CuRuTi2 in P21/m, no. 11; LDA; mean distance from the Ru site to its 4 nearest neighbours: 2.455 Å